Calculated properties

Q: What does r²SCAN+rVV10 give for triclinic GeV2S5 (space group P-1, No. 2)?
A: The theoretical density is 3.57 g/cm3, the energy relative to competing phases is 125 meV/atom, the cohesive energy of the solid is 4.47 eV/atom and the density of states at the Fermi level is 0.14 per eV per atom.

Task: estimate the r2SCAN result for tetragonal CoNi6Ga (space group P4/mmm, No. 123).
Answer: theoretical density 9.19 g/cm3, energy relative to competing phases 12 meV/atom, cohesive energy of the solid 4.57 eV/atom and density of states at the Fermi level 0.69 per eV per atom

Q: What does r2SCAN give for tetragonal YScV2Ge2 (space group P4/nmm, No. 129)?
A: The theoretical density is 5.51 g/cm3, the cohesive energy of the solid is 4.90 eV/atom and the density of states at the Fermi level is 0.283 per eV per atom.

Task: estimate the r2SCAN result for trigonal ScIn5O4 (space group P-3, No. 147).
Answer: theoretical density 6.63 g/cm3, energy relative to competing phases 69 meV/atom, cohesive energy of the solid 4.41 eV/atom and density of states at the Fermi level 0.15 per eV per atom

Task: estimate the r²SCAN+rVV10 result for orthorhombic chromium sulfide bromide (space group Pmmn, No. 59).
Answer: theoretical density 4.09 g/cm3, energy relative to competing phases -3 meV/atom and cohesive energy of the solid 3.84 eV/atom
In the lab, it shows a density of 4.099 g/cm³ (single crystal, 294 K, X-ray density, single-crystal X-ray diffraction).

Q: What does r²SCAN+rVV10 give for NiRh4Bi5 (space group Cmcm)?
A: The theoretical density is 12.05 g/cm3, the energy relative to competing phases is 80 meV/atom, the cohesive energy of the solid is 4.20 eV/atom and the density of states at the Fermi level is 0.67 per eV per atom.

Task: estimate the r²SCAN+U result for LiMgNiFeO4 (space group I-4m2).
Answer: theoretical density 4.83 g/cm3 and energy relative to competing phases 7 meV/atom

Q: What does r2SCAN give for monoclinic Cu2PtRuO5 (space group P2/m, No. 10)?
A: The theoretical density is 8.24 g/cm3, the energy relative to competing phases is 63 meV/atom, the cohesive energy of the solid is 4.58 eV/atom and the density of states at the Fermi level is 0.22 per eV per atom.

Q: What does r²SCAN+rVV10 give for monoclinic ZrSe4 (space group P21, No. 4)?
A: The theoretical density is 5.52 g/cm3, the energy relative to competing phases is 14 meV/atom and the cohesive energy of the solid is 4.34 eV/atom.

Q: What does r²SCAN+rVV10 give for In2GeSe2 (space group P21/m)?
A: The theoretical density is 6.01 g/cm3, the energy relative to competing phases is 248 meV/atom, the cohesive energy of the solid is 3.23 eV/atom and the density of states at the Fermi level is 0.14 per eV per atom.

Task: estimate the r2SCAN result for tetragonal Ta2MnNi6Ga3 (space group I4/mmm, No. 139).
Answer: theoretical density 10.62 g/cm3, cohesive energy of the solid 4.99 eV/atom and density of states at the Fermi level 0.516 per eV per atom

Task: estimate the r2SCAN result for orthorhombic Mg2Zn2SiN4 (space group Pbca, No. 61).
Answer: theoretical density 4.14 g/cm3, energy relative to competing phases 50 meV/atom and cohesive energy of the solid 4.11 eV/atom

Q: What does r²SCAN+rVV10 give for trigonal Pt3InAs5 (space group P-3, No. 147)?
A: The theoretical density is 10.57 g/cm3, the energy relative to competing phases is 82 meV/atom, the cohesive energy of the solid is 4.55 eV/atom and the density of states at the Fermi level is 0.12 per eV per atom.

Q: What does r2SCAN give for tetragonal V3O4 (space group I4/mmm, No. 139)?
A: The theoretical density is 5.28 g/cm3, the energy relative to competing phases is 78 meV/atom, the cohesive energy of the solid is 6.10 eV/atom and the density of states at the Fermi level is 0.57 per eV per atom.

Task: estimate the r2SCAN result for monoclinic Na2NiCoO4 (space group P2/m, No. 10).
Answer: theoretical density 4.96 g/cm3, energy relative to competing phases 4 meV/atom and cohesive energy of the solid 4.35 eV/atom

Task: estimate the r²SCAN+rVV10 result for rhombohedral Ta2VBi (space group R-3m, No. 166).
Answer: theoretical density 12.52 g/cm3, energy relative to competing phases 130 meV/atom, cohesive energy of the solid 5.96 eV/atom and density of states at the Fermi level 0.81 per eV per atom